## F on O's site in amorphous In-Ga-Zn oxide (In:Ga:Zn = 4:1:1), at an O site originally bonded to Ga at 2.00 Å, Zn at 2.07 Å, In at 2.27 Å, In at 2.30 Å
r2SCAN results
remark: a learned potential made the glass; not checked against measurements; one site in one model
reaction energy E_r for occupying the vacant O site from ½F₂ (charge state going from +2 to +1, electron chemical potential at the CBM, negative if downhill): -3.73 eV

## an isolated pair of neutral F and Ni atoms, lowest electronic state found, relative to the separate atoms
scalar-relativistic r2SCAN results
remark: not checked against measurements
E_int at R = 0.4 Å: 967.2 eV
E_int at R = 0.45 Å: 670.6 eV
E_int at R = 0.5 Å: 474.8 eV
E_int at R = 0.6 Å: 253.6 eV
E_int at R = 0.7 Å: 144.8 eV
E_int at R = 0.8 Å: 85.76 eV

## amorphous In-Ga-O with In:Ga = 1:1, Ga atom (neighbours O at 1.81, 1.84 and 1.92 Å; H at 1.60 Å; nearest metal Ga at 2.93 Å; 1.6 Å from the defect) at an O vacancy holding two H (charge 0; as two H on metals; the missing O was bonded to 1 In and 2 Ga; nearest metals Ga at 1.8 Å, In at 2.1 Å, Ga at 2.9 Å, Ga at 3.0 Å and Ga at 3.3 Å)
r2SCAN ΔSCF results
remark: not checked against measurements; a learned potential made the glass; includes a lasting rearrangement of the glass
XPS chemical shift ΔE_b of the Ga 2p level relative to its mean in the defect-free film: -0.30 eV

## amorphous In-Ga-Zn oxide (In:Ga:Zn = 1:4:1), In atom (neighbours O at 2.09, 2.14, 2.24, 2.25, 2.37 and 2.39 Å; nearest metal Ga at 3.14 Å; 4.68 Å from the defect) at an O vacancy (charge +1; the missing O was bonded to 1 In, 2 Ga and 1 Zn; nearest metals Ga at 1.8 Å, In at 2.3 Å, Zn at 2.7 Å, Ga at 2.8 Å and Zn at 3.2 Å)
r2SCAN results
remark: not checked against measurements; a learned potential made the glass; this method's Ga and In couplings were 30 to 70% too small in two measured radicals; the isotropic part lacks core polarization; this form is never the stable one in HSE06
¹¹⁵In Fermi contact hyperfine coupling: 94.6 MHz
principal value of A(¹¹⁵In) with the smallest magnitude: 93.8 MHz
¹¹⁵In hyperfine coupling tensor principal component (intermediate in magnitude): 94.0 MHz
¹¹⁵In A-tensor principal value (largest by absolute value): 95.9 MHz